Calculated properties

Task: estimate the HSE12s result for Ca<sub>2</sub>ZrSnN<sub>4</sub> (P2/m).
Answer: calculated energy gap 2.34 eV

Task: estimate the HSE06 hybrid DFT result for LiMgSc2Pt2 (P-1).
Answer: calculated energy gap 0.00 eV